When monoclinic scandium gallium aluminum nitride (ScGa3Al3N7) in Cm is calculated with HSE06, the calculated lowest direct band-gap energy E_dir is 4.133 eV.
We ran HSE06 on monoclinic Sn6SSeTe4 in Cm (lattice parameters set to Pb6SSeTe4 values) and found that its calculated lowest direct band-gap energy E_dir is 0.533 eV.
In the lab, unstrained Zn2SiO4 (willemite, R-3) shows a band gap of 5.4 eV. We ran HSE06 on zinc orthosilicate-V (-3.6% (100) biaxial strain, out-of-plane dimension fixed) and found that its calculated lowest direct band-gap energy E_dir is 4.801 eV.
When vacancy-ordered double perovskite rubidium chloroplatinate ((001) biaxial strain, ε = +1%) is calculated with evGW0@r2SCAN, the calculated lowest direct band-gap energy E_dir is 4.832 eV.